compound  case  method  remark  binding energy E_b of the zinc 2p3/2 level with respect to the vacuum level of the surface without adsorbates (calibrated to one measured line) [eV]
hydroxylated wurtzite ZnO(0001), with 5.6 bridging OH per nm²  surface Zn atom (bonded to 3 O, and to N of the adsorbate; 1.3 Å below the adsorbate-free surface's top heavy atom; one of 3 alike) beside the adsorbed product of the step OH* + N2H4 → NHNH2* + H2O, coverage 0.92 per nm²  HSE06 ΔSCF on r²SCAN+rVV10 geometries  the slab has an unscreened polarization field; the slab's own field lowers the top's lines by roughly 0.2 eV against the substrate's; its calibration, in a metal, may not carry over; the product may have lower forms  1024.27